compound, symmetry, system, functional, result
MgSi0.25Ge0.75N2, Pna2_1, chemically disordered alloy, r²SCAN, average Si–N nearest-neighbor distance 1.76 Å; average Ge–N nearest-neighbor distance 1.86 Å
BeTeSe (Se content 75.4%), F-43m, chemically disordered alloy, r²SCAN, average Be–Te nearest-neighbor distance 2.40 Å; average Be–Se nearest-neighbor distance 2.26 Å